ordered MgSe0.5Te0.5 [P4/mmm, no. 123] by HSE06 → calculated widest gap in the density of states around EF 1.407 eV, calculated electronic gap between occupied and empty levels 1.407 eV
CsTlTe [P3m1], (11-20) surface, 7.5 Å film by HSE06 → average nearest-neighbour interatomic distance 3.315 angstrom, separation of the film's two opposite outermost atomic planes 5.811 angstrom, min. internuclear distance 3.032 angstrom